First-principles data

| Crystal | Symmetry | System | Functional | Remark | Result |
|---|---|---|---|---|---|
| OH-terminated amorphous HfO2 (6.7 OH nm⁻²) | - | reaction [C4H9O3P]H* + Hf(NMe2)4 → [C4H9O3P]Hf(NMe2)3* + HNMe2 (Hf(NMe2)4 = tetrakis(dimethylamido)hafnium) at a full inhibitor layer of butylphosphonic acid (bound by BuPO3H2 + OH* → PC4H10O3* + H2O; 3.3 per nm²), less one molecule per cell,, simulation cell cross-section 1.19 nm² | rev-vdW-DF2//r²SCAN+rVV10 | not checked against measurements; one patch of a glass that a learned potential made | adsorbed-product state energy with respect to the isolated reactants -1.68 eV; ΔE_r for non-interacting reactants going to non-interacting products -0.87 eV |
| α-cristobalite SiO2(101) with 4.9 single Si-OH groups per nm² | - | reaction O-HfBr3* + H → O-HfBr2* + HBr (ligand's removal by a hydrogen atom; following O-H* + HfBr4 → O-HfBr3* + HBr; the grafted Hf is bonded to one O and one OH of the surface), periodic surface cell, 1.63 nm² | transition-state theory on r²SCAN+rVV10 | not checked against measurements; a lower path may exist; the products lie above the transition state | log10 of the rate in s⁻¹ per unoccupied site for gas-phase reactant at 1 Torr crossing the barrier at 100 °C -3.0; log10 of the rate in s⁻¹ per unoccupied site for gas-phase reactant at 1 Torr crossing the barrier at 200 °C -1.3; log10 of the rate in s⁻¹ per unoccupied site for gas-phase reactant at 1 Torr crossing the barrier at 300 °C -0.2; log10 of the rate in s⁻¹ per unoccupied site for gas-phase reactant at 1 Torr crossing the barrier at 400 °C 0.5 |
| porous organosilicate glass (SiCOH) with two methyl groups to three Si (modelled as Si27C18O45H54) | - | one Ar atom, at one cell's lowest site, centred 2.83 Å from the nearest atom of the undisturbed glass, closest contact Ar to H 2.98 Å | r²SCAN+rVV10 | not checked against measurements; the glass is a bond-switching model | insertion energy (from the gas phase, negative when bound) -0.19 eV; zero-point energy (ZPE) contribution to the energy of solution 0.01 eV |
| (0001)-oriented β-Si3N4 covered by NH2 and NH species at respective areal densities of 6.0 and 6.0 per nm² | - | etch step (*N)2ZrF2 + H2O(g) → (*N)ZrF2(OH) + *NH (H2O breaking the Zr-N back bond; once the site has reacted with 1 HF; Zr in place of the reacting Si atom; the site also has a dative bond to *NH; the site also has a dative bond to *NH2), supercell cross-section 1.50 nm² | r²SCAN+rVV10 | - | equilibrium length of the product's new Zr-O bond 1.99 angstrom; equilibrium length of the product's new N-H bond 1.02 angstrom |
| the aqueous cleavage of the Ga-P bond of Ga(OH)2(H2O)-PH2 (a cluster model of GaP) by HCl | - | 3 further explicit waters, etchant at 1 mol/L, its parts already together, a path on which the metal first binds the new group | ωB97M-V/SMD//B3LYP-D4 | this method missed its lab check; includes the metal's uptake of water; the metal may hold too few waters | Gibbs free energy of the reactant complex relative to the separated reactants at 25 °C -28.0 kJ mol⁻¹; G(first intermediate) − G(separated reactants) at 25 °C (intermediate with the bond intact and a new non-water group on the metal) -54.9 kJ mol⁻¹; Gibbs free energy change from the isolated reactants to the second transition state (involving 3 H transfers) at 25 °C 18.7 kJ mol⁻¹; Gibbs free energy of the second intermediate (bond intact, new non-water ligand on the metal) relative to the separated reactants at 25 °C -34.6 kJ mol⁻¹; relative Gibbs energy of the post-reaction complex (25 °C, separated reactants as zero) -40.5 kJ mol⁻¹ |
| the gas-phase reaction CpH → Cp + H | - | - | RPBE//PBE0-D3(BJ) | - | ΔH_rxn at 298 K 319.5 kJ mol⁻¹ |
| Al3V | I4/mmm | TiAl3-type (D0_22), 0.2 at.% Al-rich | PBEsol + dilute-defect thermodynamics | the same calculation in r2SCAN missed its lab check on diffusion in compounds; uses lower magnetic states in which it wasn't relaxed | Arrhenius activation energy of D_c for the Al antisite-vacancy pair at 300 °C, including defect formation and migration 4.67 eV |
| AlN(10-10), with one OH on each top Al and one H on each top N, after adsorbing 6.5 HF per nm² | - | 0.93 nm^2 surface supercell | r²SCAN+rVV10 | a rebuilt layer, which a real surface needn't reach; from a provisional projection; the starting surface has a lower form | average ICOHP of the F-Al bonds for added F coordinated to 1 Al -6.92 eV; ICOBI-derived mean bond order of F–Al bonds formed by added F having 1 Al in the first coordination shell 0.53 |